## SnPd7Te8 (space group Cm), far configuration
r2SCAN results
shortest distance between the two Sn atoms: 5.272 Å

## W9Sn2Pt16 (space group C2/m), middle impurity pair
r2SCAN results
shortest distance between the two Sn atoms: 4.024 Å

## Ir4SnP11 (space group Pmm2), near configuration
r2SCAN results
shortest distance between the two Sn atoms: 2.680 Å

## Cd9SnSe8 (space group Cm), near configuration
r2SCAN results
shortest distance between the two Sn atoms: 2.844 Å

## Ag5SnP2Se8 (space group P1), near configuration
PBEsol results
shortest distance between the two Sn atoms: 3.274 Å

## Ag8Al7Sn (space group Cm), far configuration
r2SCAN results
shortest distance between the two Sn atoms: 4.846 Å